Computed values

r2SCAN meta-GGA gives Ge3Sn [P3m1] (remark: without LO-TO splitting) a highest-frequency Γ mode without LO–TO splitting of 271 cm^-1.
DFT (PBEsol) gives Au3Sb [Pmmn] a ρ_calc of 15.58 g/cm³, an average nearest-neighbor distance ⟨d_NN⟩ of 2.898 Å, a lattice constant a of 4.774 Å, a cell length b of 5.822 Å, a lattice constant c of 5.465 Å and a minimum nearest-neighbour distance for Au of 2.886 Å.
mBJ gives rhombohedral ordered Al₀.₅In₀.₅GaO₃ [R3, #146] (on the lattice of ScInGa2O6) a calculated E_g of 3.97 eV.
r2SCAN meta-GGA gives hexagonal Pd₆Ge₂Si [P6̄, #174] (-1.2% biaxial strain in the (0001) plane) a lattice constant a of 6.526 Å, a lattice constant c of 3.608 Å, a ρ_calc of 10.13 g/cm³, an average nearest-neighbor distance ⟨d_NN⟩ of 2.476 Å, a shortest Si nearest-neighbour distance of 2.441 Å and a longest center-to-vertex distance in the Si coordination polyhedron of 2.569 Å.
DFT-LDA predicts that InAlN2 [Cm] (-1.5% uniaxial strain along [100]) has an average volume per atom of 12.4 Å³ per atom.
revTPSS gives TlBi [R-3m] an average volume per atom of 30.0 Å³ per atom.
MACE-MPA-0 (machine-learned potential) predicts that cubic ordered K₀.₅Li₀.₅Ti₂O₄ [F4̄3m, #216] has an isotropic shear modulus μ (Hill approximation) of 26.13 GPa, a Young's modulus E in the Hill approximation of 73.43 GPa, a second-order elastic constant C11 of 153.9 GPa, a second-order elastic constant C12 of 116.8 GPa and a second-order elastic constant C44 of 32.89 GPa.
GFN1-xTB (tight binding) gives trigonal CSi₅ [P3m1, #156] an average volume per atom of 18.3 Å³ per atom.